hexagonal CW (space group #187) by PBE → density of states within about 0.4 eV of the Fermi energy 0.152 states/eV per atom
C3Ge2Si4Sn (space group #8), neutral silicon vacancy (VSi) (site 2 of 4), 30 atoms/cell by PBE → density of states within about 0.4 eV of the Fermi energy 0.194 states/eV per atom
CdLa2Pd2 (space group #127), neutral cadmium-on-palladium antisite (CdPd), 30 atoms/cell by revPBE → density of states within about 0.4 eV of the Fermi energy 0.671 states/eV per atom
C14 TaCo2 (space group P63/mmc), Al substituting for Co (site 2 of 2), 1 in 24 by PBE → density of states within about 0.4 eV of the Fermi energy 1.398 states/eV per atom, electron spin polarization in an energy window around E_F -7.96 %, largest local magnetic moment (spin contribution) 0.709 μ_B